Crystal; Space group; Case; Functional; Result
Ta4CoNi; Cccm, #66; -; LDA; DOS within ~0.4 eV of E_F 0.920 states/eV per atom
CuTiNS; R-3m, #166; at 8 GPa; mBEEF; computed lowest direct band-gap energy E_dir 0.870 eV